DFT results

Within DFT (PBE), InGaAl2P4 [P-4m2] is found to have an elastic Debye temperature θD of 418.9 K. IrCu2Al3 [Fmm2] was studied in DFT (PBEsol), where its E_form equals -0.26 eV atom⁻¹. Within PBE0, CdGeNP [P3m1] is found to have a calculated minimum direct energy gap of 1.788 eV. the Cu-In compound CuIn [R3̄m] was studied in r2SCAN meta-GGA, where its volume per atom equals 17.8 Å^3/atom. Within GW (G₀W₀@PBE), SiGe [Pmna] (biaxially strained by -2% in the (001) plane) is found to have a calculated band-gap energy of 0.70 eV. Experimentally, Si0.5Ge0.5 (alloy, amorphous) has an optical gap of 1.43 eV (film, hydrogenated a-Si,Ge:H, about 50 at.% Ge, magnetron sputtered, Tauc plot). Within r2SCAN meta-GGA, the hafnium chromium nitride HfCr₃N₄ [Pm3̄m] (remark: not the ground state) is found to have an elastic stiffness coefficient c44 of 163.6 GPa, a largest atomic spin magnetic moment of 2.873 μB, a Voigt-Reuss-Hill Poisson ratio ν_VRH of 0.211, a longitudinal acoustic velocity (polycrystalline average) of 7.857 km/s, a speed of sound (shear waves, polycrystal) of 4.757 km/s and an elastic Debye temperature θD of 729.1 K. the potassium rubidium sodium selenide K₃RbNa₄Se₄ [P4̄3m] was studied in DFT (PBEsol) (remark: doubtful), where its directionally averaged hole effective mass (harmonic mean) equals 6.313 m_e. KCsGe₂Br₆ [Pm] was studied in r2SCAN meta-GGA, where its lattice parameter along the a axis equals 6.198 angstrom, its b equals 7.502 angstrom, its length of lattice vector c equals 8.198 angstrom, its mass density equals 3.623 g/cm3, its mean distance to the closest neighbouring atom equals 2.700 angstrom and its angle β between the conventional lattice vectors a and c equals 106.7 degrees.